Simulation summary

| Compound | System | Functional | Remark | Result |
|---|---|---|---|---|
| Al(CH$_{3}$)$_{3}$(ads) → Al(CH$_{3}$)$_{2}$(ads) + CH$_{3}$(ads) on Al$_{3}$Ti(110) (Al termination, I precoverage 6.4 nm⁻²) | 1.4 nm² cell | rev-vdW-DF2 | the layer has a lower arrangement that the search missed; the layer rearranges into a higher form than its reference, and a lower one may exist | d$_{TS}$(Al-C), breaking bond 2.92 Å; modulus of the imaginary harmonic frequency of the transition structure on a rigid slab 55 cm^-1; net Bader charge of the adsorbate at the transition state 0.01 e; zero-point energy contribution to the forward activation barrier 0.03 eV |
| the reaction Al(CH3CH(CH2)CH3)(acac)* → Al(acac)* + CH3CH(CH2)CH3* on Al/Cu-terminated η2-CuAl(001) (axes b < c < a) | acac: acetylacetonate | rev-vdW-DF2 | the barrier may be too low, as DFT didn't follow the whole path; a much lower path may exist | d$_{TS}$(Al-C), breaking bond 2.86 Å; modulus of the imaginary harmonic frequency of the transition structure on a rigid slab 50 cm^-1; net Bader charge of the adsorbate at the transition state -0.79 e; zero-point energy contribution to the forward activation barrier -0.04 eV |
| the reaction Al(CH3)(Cp)* → Al(CH3)* + (Cp)* on Al-terminated Ni2Al3(10-11) | - | rev-vdW-DF2 | - | d$_{TS}$(Al-C), breaking bond 3.07 Å; modulus of the imaginary harmonic frequency of the transition structure on a rigid slab 26 cm^-1; zero-point energy contribution to the forward activation barrier 0.00 eV |
| reaction Al(CH3)3* → Al(CH3)2* + CH3* on Al-terminated γ-TiAl(110) precovered with 8.8 Cl per nm² | 1.37 nm² cell | rev-vdW-DF2 | the layer has a lower arrangement that the search missed; the surface itself rearranges; counts from the reactant's rearranged layer; the search may have missed a lower arrangement of the layer; may include a further rebuilding of the surface; the layer is metastable | d$_{TS}$(Al-C), breaking bond 3.64 Å; modulus of the imaginary harmonic frequency of the transition structure on a rigid slab 51 cm^-1; net Bader charge of the adsorbate at the transition state 0.13 e; zero-point energy contribution to the forward activation barrier -0.01 eV |
| Al(C$_{2}$H$_{5}$)Br$_{2}$* splitting into AlBr$_{2}$* and C$_{2}$H$_{5}$* on the (110) facet of D0₂₃-ZrAl$_{3}$, Al-terminated | - | rev-vdW-DF2 | the saddle is mainly another motion than the bond's breaking | d$_{TS}$(Al-C), breaking bond 2.13 Å; modulus of the imaginary harmonic frequency of the transition structure on a rigid slab 86 cm^-1; net Bader charge of the adsorbate at the transition state -1.18 e; zero-point energy contribution to the forward activation barrier -0.02 eV |
| Al(CH$_{3}$)$_{2}$Cl(a) → Al(CH$_{3}$)Cl(a) + CH$_{3}$(a) on the rhodium (100) surface | - | rev-vdW-DF2 | it probably has a faster way to split; the saddle is mainly another motion than the bond's breaking | d$_{TS}$(Al-C), breaking bond 2.39 Å; modulus of the imaginary harmonic frequency of the transition structure on a rigid slab 50 cm^-1; net Bader charge of the adsorbate at the transition state 0.57 e; zero-point energy contribution to the forward activation barrier 0.00 eV |
| reaction AlH(EtCp)* → AlH* + (EtCp)* on Al/Ru-terminated RuAl(110) | - | rev-vdW-DF2 | - | d$_{TS}$(Al-C), breaking bond 2.71 Å; modulus of the imaginary harmonic frequency of the transition structure on a rigid slab 227 cm^-1; net Bader charge of the adsorbate at the transition state 0.16 e; zero-point energy contribution to the forward activation barrier -0.02 eV |
| reaction AlCpCl2* → AlCl2* + (Cp)* on Al-terminated NiAl(100) | - | rev-vdW-DF2 | - | d$_{TS}$(Al-C), breaking bond 2.73 Å; modulus of the imaginary harmonic frequency of the transition structure on a rigid slab 79 cm^-1; net Bader charge of the adsorbate at the transition state -2.76 e; zero-point energy contribution to the forward activation barrier 0.01 eV |
| Al(CH$_{3}$)$_{2}$Cl* → Al(CH$_{3}$)Cl* + CH$_{3}$* on Al/Ir-terminated IrAl(110) with 15.6 Ir/nm² preadsorbed | 1.02 nm² cell | rev-vdW-DF2 | further bonds break past the saddle | d$_{TS}$(Al-C), breaking bond 2.93 Å; modulus of the imaginary harmonic frequency of the transition structure on a rigid slab 47 cm^-1; net Bader charge of the adsorbate at the transition state 0.79 e; zero-point energy contribution to the forward activation barrier 0.00 eV |
| reaction Al(CH$_{3}$)$_{2}$Cl* → Al(CH$_{3}$)Cl* + CH$_{3}$* on Al/Co-terminated CoAl(110) precovered with 6.6 CH$_{3}$ per nm² | 0.91 nm² cell | rev-vdW-DF2 | the barrier may be too high, as the path starts above the reactants' lowest state; the saddle has no imaginary mode on a rigid slab | d$_{TS}$(Al-C), breaking bond 3.03 Å; net Bader charge of the adsorbate at the transition state -0.17 e; zero-point energy contribution to the forward activation barrier -0.01 eV |
| splitting of Al(CH$_{3}$)$_{3}$* into Al(CH$_{3}$)$_{2}$* and CH$_{3}$* on the (321) face of molybdenum with preadsorbed aluminum at 5.4 × 10¹⁴ cm⁻² | 1.11 nm² cell | rev-vdW-DF2 | the barrier may be too low, as DFT didn't follow the whole path | d$_{TS}$(Al-C), breaking bond 2.21 Å; modulus of the imaginary harmonic frequency of the transition structure on a rigid slab 147 cm^-1; net Bader charge of the adsorbate at the transition state -0.23 e; zero-point energy contribution to the forward activation barrier -0.01 eV |